First-principles data

According to scalar-relativistic r2SCAN, the Cd–In pair (neutral atoms, isolated) (lowest electronic state found, spin-unrestricted) has a number of unpaired electrons (nα − nβ) at r = 0.9 Å of 1, a number of unpaired electrons (nα − nβ) at r = 1 Å of 1, a number of unpaired electrons (nα − nβ) at r = 1.1 Å of 1, a number of unpaired electrons (nα − nβ) at r = 1.2 Å of 3, a number of unpaired electrons (nα − nβ) at r = 1.3 Å of 3 and a number of unpaired electrons (nα − nβ) at r = 1.4 Å of 3.
According to r2SCAN+rVV10//rev-vdW-DF2, the reaction SiF* → F* + Si* on Si-terminated Mo3Si(110) (remark: the same calculation in rev-vdW-DF2 missed its lab check) has a forward activation barrier from the adsorbed reactant of 0.64 eV.
According to CCSD(T)//PBE0-D3(BJ), the gas-phase reaction NH2I → NHI + H (remark: not checked against measurements) has a bond dissociation enthalpy at 298 K of 396.4 kJ/mol.
At the rev-vdW-DF2 level, the band of the rock of CH3 bonded to Si (mixed with the antisymmetric Si-C stretch of CH3 bonded to Si; motion of the slab's own bonds; the 3rd highest in wavenumber of 3 such; 3 modes per cell) at the reacting site after the step O-H* + SiMe3Cl → O-SiMe3* + HCl on amorphous SiO2 with 4.1 OH per nm² (1.5 nm² cell) (remark: such values missed their lab check in r2SCAN+rVV10; one small patch, and a learned potential made the glass; the product may have lower forms; less sure, as it couples to atoms that were held) shows an intensity-weighted ⟨ν̃_harm⟩ of 661 1/cm.
According to DFT (PBEsol), diffusion of the Al vacancy along the Σ3 (112)[1-10] symmetric tilt grain boundary in L12 Al3Sc (remark: not checked against measurements) has an E_seg relative to the same defect in bulk Al3Sc (negative = bound) of -0.20 eV.
At the a collision-limit estimate on ωB97M(2)//PBE0-D3(BJ) with Lindemann falloff level, the gas-phase reaction SiI4 → SiI3 + I (remark: not checked against measurements) shows a log₁₀ kub (s⁻¹), upper bound at T = 300 °C and p(N2) = 100 Pa of -9.4.
At the HSE06-D3(BJ)//r2SCAN+rVV10 level, the reaction GaCH3(g) + H* → GaH(CH3)* (insertion in a surface bond) at a surface Si atom on H:Si(110) surface (1.25 nm² cell) (remark: its k-points omit Γ, so the gap may be too wide) shows a calculated gap between the highest occupied and lowest unoccupied levels of the unreacted thin slab (surface states included) of 2.51 eV, a highest occupied level of the slab relative to the vacuum level before the reaction of -5.53 eV, a vacuum-aligned lowest empty level of the slab before the surface reaction of -3.02 eV, a calculated thin-slab band gap including surface states at the transition state of 1.98 eV and a calculated post-reaction bandgap of the thin slab with surface states included and the products still adsorbed of 2.44 eV.
According to PBEsol + defect scattering theory, substitutional cobalt in W (tungsten) [Im-3m] (remark: spin-orbit coupling would change it) has a dilute-limit defect resistivity per at.% of 6.03 μΩ cm per at.%.
At the LDA on r2SCAN+rVV10 geometries level, a free-standing (101) film of 5 cation layers cut from tetragonal (P42/nmc) Hf0.5Zr0.5O2 (indexed on a 3.6 × 3.6 × 5.2 Å cell, Hf and Zr in alternate planes, with 4 HF taken up on each face per 45 Å² cell) (remark: not checked against measurements) shows a relative energy of the parent bulk polymorph, referenced to bulk monoclinic P21/c of 84.7 meV per cation.
At the PBE0-D3(BJ)//ωB97X-D3(BJ) level, the gas-phase dissociation AlCl2(NHMe) → AlCl(NHMe) + Cl (remark: not checked against measurements) shows a BDE(0 K) of 4.96 eV.
According to PBE0-D3(BJ)/SMD//B3LYP-D4, the wet-etch reaction in which liquid water breaks the Si-Si bond of silicon modeled as a Si(SiH3)2(OH)-SiH3 cluster (3 further explicit waters, in pure water, associative path) (remark: this method missed its lab check) has a ΔG‡ at 25 °C (maximum rise in G from the reactants or any prior minimum) of 104.5 kJ/mol and a log10(k_Eyring/s⁻¹) per bond at 25 °C in pure water of -5.5.
At the ωB97M-V//ωB97X-D3(BJ) level, F-atom loss on electron ionization of gaseous NbF5 (products: NbF4⁺ + F + 2 e⁻) (remark: not checked against measurements) shows a 0 K thermochemical threshold energy of 13.48 eV.
At the r2SCAN (VASP) level, Sn_Sb at the ISF on the (111) plane in AlSb (aluminum antimonide) [F-43m] (charge -1) shows a net atomic charge of Sn from Bader analysis, site nearest the fault plane of -1.8 e, a minimum Sn–Al separation for the site nearest the fault plane of 2.629 Å, a Sn off-site displacement (site nearest the fault plane) of 0.01 Å, a Bader charge on Sn in the bulk-like region far from the fault of -1.8 e, a smallest tin–aluminum separation well away from the fault of 2.623 Å and an off-center displacement of Sn far from the fault of 0.00 Å.
At the r2SCAN meta-GGA level, ZrO2 (Pca2₁) doped with Ti at 6.25% of the cation sublattice ((111) film at 0% biaxial strain, one quasi-random Zr30Ti2O64 cell, lowest unconstrained path found for polarization reversal in 32 formula units) (remark: not checked against measurements) shows a ferroelectric switching barrier of 27.2 meV per formula unit.
At the r2SCAN meta-GGA level, an O atom (bonded to 1 In, 1 Ga and 2 Zn; 2.92 Å from the defect) at an O vacancy (charge 0; the missing O was bonded to 3 In and 1 Zn; nearest metals In at 1.5 Å, In at 2.0 Å, In at 2.4 Å, Zn at 2.5 Å and Zn at 3.1 Å) in InGaZnO4 in the amorphous state (remark: such values missed their lab check; a learned potential made the glass) shows a ¹⁷O QCC (C_Q) of 2.76 MHz and a ηQ of 0.57.
According to rev-vdW-DF2//r2SCAN+rVV10, AlCl3 on the (001) face of fluorinated monoclinic HfO2 with 7.6 bridging F/nm² (coverage 0.95 per nm², intact) (remark: not checked against measurements; one of several forms of this termination; counts from the monomer, though the vapour can be largely dimers; the surface is metastable, as it has a lower form) has an Ead (negative values indicate attraction to the surface) of -2.02 eV.